First-principles data

1. F diffusion in bulk hcp Ru: DFT (PBEsol) (remark: the same calculation in r2SCAN missed its lab check) relative stability of substitutional F (energy above the lowest-energy F state there) 0.00 eV, energy of interstitial F above the most favourable F configuration there 1.48 eV